Calculated properties

We ran r2SCAN on F on O's site in amorphous InGaZnO4 (at an O site originally bonded to Ga at 1.82 Å, In at 2.10 Å, In at 2.11 Å) (remark: a learned potential made the glass; not checked against measurements; one site in one model) and found that its Fermi level, counted upwards from the conduction band minimum, at which the ion takes two electrons and parts into a neutral O vacancy and a distant ion (charge +1) is 0.84 eV.

When Zn on the Al site paired with Zr on the Al site in wurtzite aluminium nitride [P6<sub>3</sub>mc] (charge -1, spin 1/2, about Cs symmetry, nucleus: Zn with 4 N at 1.99 to 2.06 Å, part of the defect, 2.87 Å from the atom with the most spin) is calculated with r²SCAN on HSE06 geometries (remark: the sign means little, as η is near 1), the quadrupole coupling eQVzz/h of ⁶⁷Zn is -14.0 MHz.